Simulation summary

formula & space group & method & remark & energy of mixing from K2CdThTe4 and K2CdThS4 in the P2/m structure [meV/atom] \\
\hline
monoclinic K$_{2}$CdThTe$_{2}$S$_{2}$ & P2/m & DFT-r2SCAN & doubtful: the cell and its end members may not have kept one structure & -7.060 \\